First-principles data

HSE06 run on K4Co7O16 in P21 (remark: doubtful: the cell isn't fully relaxed) finished: V/N = 12 A^3/atom
vdW-DF-cx run on RhNi2Cu2Al5 in P4mm finished: V/N = 13 A^3/atom
r2SCAN+D3(BJ)-ATM run on CaPdS2O in Cmcm finished: V/N = 17 A^3/atom
EAM (force field) run on Ti2FeCo9 in P4/mmm finished: V/N = 12 A^3/atom
MACE-MPA-0 (machine-learned potential) run on RhZn13 in C2/m finished: V/N = 15 A^3/atom
r2SCAN run on TiVB2 in P2_1/c finished: V/N = 10 A^3/atom
PBEsol run on NpCuAsO in P4/nmm finished: V/N = 15 A^3/atom
r2SCAN run on WMoC in Pca2_1, +0.8% uniaxial strain along [001] finished: V/N = 13 A^3/atom
PET-MAD-S 1.6+D3(BJ) (machine-learned potential) run on InSe in C2/m, -1.5% biaxial strain in the (100) plane (remark: doubtful: it relaxed to a cell whose proportions differ from the given one's by over 8%) finished: V/N = 26 A^3/atom
PBEsol run on Al6BAs7 in R3m, +2.25% biaxial strain in the (0001) plane finished: V/N = 22 A^3/atom
GFN1-xTB (tight binding) run on Sn4Ge10SiC in P1, -1.5% biaxial strain in the (001) plane finished: V/N = 23 A^3/atom
SevenNet-0 (machine-learned potential) run on NaLi2InF6 in R3 finished: V/N = 12 A^3/atom